Simulation summary

B3 AlP by GW (G0W0@LDA) => calculated lowest direct band-gap energy E_dir 3.808 eV [experiment: smallest direct gap 3.6 eV (298 K, at zone centre)]
MgPb2S2Se [Immm, #71], under biaxial strain of -1.2% in the (001) plane by revPBE => calculated lowest direct band-gap energy E_dir 1.283 eV
Ga4NP3 [P-4m2], +6.75% shear strain between [100] and [001] by GW (G0W0@PBE) => calculated lowest direct band-gap energy E_dir 0.853 eV
InCu7O4 [C2/m, #12], (001)-plane biaxial strain: -3%, cell clamped out of plane by LDA+U => calculated lowest direct band-gap energy E_dir 0.535 eV
BaSr2Ti3O9 [P-3m1], +2% biaxial strain in the (11-20) plane by HSE06 => calculated lowest direct band-gap energy E_dir 3.347 eV
Ba2TiSnO6 [P4/mmm, #123], under biaxial strain of +2% in the (001) plane by AM05 => calculated lowest direct band-gap energy E_dir 2.004 eV
Y3GaAl4O12 [R3, #146], in the unit cell of In3GaAl4O12 by LDA => calculated lowest direct band-gap energy E_dir 4.034 eV
B2NP [P-6m2, #187], under an applied pressure of 1.5 GPa by r2SCAN+rVV10 => calculated lowest direct band-gap energy E_dir 0.561 eV